Calculated properties

La₈Rh₅Cu (#82)
functional: r2SCAN
average Bader volume of La: 24.0 Å^3
average Bader volume of Rh: 29.8 Å^3
average Bader volume of Cu: 26.9 Å^3

LaMg₂Ge₂ (#139)
functional: r2SCAN
average Bader volume of La: 24.9 Å^3
average Bader volume of Mg: 7.0 Å^3
average Bader volume of Ge: 36.6 Å^3

Tl₂HgO₂ (#14)
functional: r²SCAN+rVV10
average Bader volume of Tl: 26.9 Å^3
average Bader volume of Hg: 24.1 Å^3
average Bader volume of O: 13.9 Å^3

Sc8CoGa3 (P63mc)
functional: r2SCAN
average Bader volume of Sc: 13.3 Å^3
average Bader volume of Co: 32.1 Å^3
average Bader volume of Ga: 34.0 Å^3